[DFT-r2SCAN] CaPd₃As (Imma, #74): 4d orbital population per Pd atom (occupied states) = 9.4, occupied Pd 4d band centre relative to EF = -3.02 eV, 4s orbital population per As atom (occupied states) = 1.6, occupied As 4s band centre relative to EF = -12.04 eV, 4p orbital population per As atom (occupied states) = 3.8, occupied As 4p band centre relative to EF = -4.08 eV
[DFT-r2SCAN] La₂CoGa₇ (P4̄m2, #115): orbital-resolved DOS at EF for La 5d (eV⁻¹ per La atom) = 0.41, orbital-resolved DOS at EF for La 4f (eV⁻¹ per La atom) = 0.12, orbital-resolved DOS at EF for Co 3d (eV⁻¹ per Co atom) = 0.60, orbital-resolved DOS at EF for Ga 4s (eV⁻¹ per Ga atom) = 0.042, orbital-resolved DOS at EF for Ga 4p (eV⁻¹ per Ga atom) = 0.15